DFT results

r²SCAN gives orthorhombic TiNb$_3$ (Cmcm) a volume of 17.8 Å³/atom. PBEsol with the coupling to phonons predicts that tetragonal Ti$_2$Ru (I4/mmm) has a Sommerfeld coefficient γ of 9.52 mJ/(mol K²).